Simulation summary

La4AlTe3 (Pm-3m)
functional: DFT-r2SCAN
formation energy per atom: -1.48 eV/atom

NiPd2Si6 (P-3m1)
functional: DFT-r2SCAN
formation energy per atom: -0.19 eV/atom

MnCoPtSn (Pmmn)
functional: DFT-r2SCAN
formation energy per atom: -0.35 eV/atom

Nb4WSi3 (I4/mcm)
functional: DFT-r2SCAN
formation energy per atom: -0.64 eV/atom

Ti6WO3 (P63/mmc)
functional: DFT-r2SCAN
formation energy per atom: -1.71 eV/atom

Ba3GeO (Cmcm)
functional: DFT-PBEsol
formation energy per atom: -1.27 eV/atom

Li7Ag32AuF40 (P4)
functional: DFT-r2SCAN
formation energy per atom: -1.47 eV/atom

MgSiP2 (Pmc21)
functional: DFT-r2SCAN
formation energy per atom: -0.48 eV/atom

GeW18S35 (P3m1)
functional: vdW-DF3-opt2
formation energy per atom: -0.84 eV/atom

LaY2Ag3F12 (P3)
functional: DFT-r2SCAN
formation energy per atom: -3.39 eV/atom

Li7BiGa4O12 (Pmn21)
functional: r2SCAN+rVV10
formation energy per atom: -2.05 eV/atom

Ag6Ta5TeF36 (Pm)
functional: DFT-r2SCAN
formation energy per atom: -2.80 eV/atom

AgGaSi3H2Br2Cl (C2/m)
functional: DFT-r2SCAN
formation energy per atom: -0.38 eV/atom

La3Nb3O11 (Pnnn)
functional: DFT-r2SCAN
formation energy per atom: -3.29 eV/atom

LaTa5O14 (Pmma)
functional: DFT-r2SCAN
formation energy per atom: -3.24 eV/atom

Mg2RhPt2 (I4/mmm)
functional: DFT-PBEsol
formation energy per atom: -0.43 eV/atom

BaY2Sn2Se (Pmmn)
functional: r2SCAN+rVV10
formation energy per atom: -1.35 eV/atom

Na2Si7As6 (C2/m)
functional: r2SCAN+rVV10
formation energy per atom: -0.23 eV/atom

RhPdBi6 (Pmmn)
functional: DFT-r2SCAN
formation energy per atom: -0.15 eV/atom

Tl2MgRh3O8 (P63/mmc)
functional: DFT-r2SCAN
formation energy per atom: -1.14 eV/atom

Cu3Au-type Pt3In
functional: DFT-r2SCAN
formation energy per atom: -0.43 eV/atom

KNiCu5AlAs2 (R3m)
functional: DFT-r2SCAN
formation energy per atom: -0.28 eV/atom

Rb2NiTeO6 (P-3m1)
functional: B3LYP
formation energy per atom: -1.20 eV/atom

K3Mo2O8 (C2/c)
functional: r2SCAN+U
formation energy per atom: -2.01 eV/atom

SrLaInSeS3 (Pmc21)
functional: r2SCAN+rVV10
formation energy per atom: -1.85 eV/atom

Mg5Cd3Hf4O16 (C2)
functional: r2SCAN+rVV10
formation energy per atom: -2.97 eV/atom

Ti4NbOs (C2/m)
functional: DFT-r2SCAN
formation energy per atom: -0.27 eV/atom

CsY4Th3As6Te2 (R-3m)
functional: DFT-r2SCAN
formation energy per atom: -1.68 eV/atom

Cs3VMo2(SO4)6 (P-3)
functional: r2SCAN+U
formation energy per atom: -1.91 eV/atom

K19BaO(CN2)8F3 (C2)
functional: r2SCAN+rVV10
formation energy per atom: -0.99 eV/atom

chalcopyrite BeSiAs2 (I-42d)
functional: DFT-r2SCAN
formation energy per atom: -0.29 eV/atom

Pd7RhS8 (P-4)
functional: DFT-r2SCAN
formation energy per atom: -0.44 eV/atom